First-principles data

crystal  system  functional  remark  Franck–Condon (vertical) charge transition level, 0 → -1, above the Si<sub>0.25</sub>Ge<sub>0.75</sub> valence band edge [eV]  E<sub>rel</sub> (q: 0 → -1, after the vertical transition) [eV]  Franck–Condon (vertical) charge transition level, -1 → 0, above the Si<sub>0.25</sub>Ge<sub>0.75</sub> valence band edge [eV]  E<sub>rel</sub> (q: -1 → 0, after the vertical transition) [eV]  mass-weighted atomic displacement on charge capture or emission, ΔQ (0/-1) [amu^½ Å]
a Ge dangling bond (backed by two Si and one Ge) near the interface of SiO2 on relaxed Si0.25Ge0.75(001)  0.9 Å into the Si0.25Ge0.75 from interface 1  HSE06  one site in one model; this method failed its lab check on Si and SiC  0.74  0.53  -0.29  0.50  4.9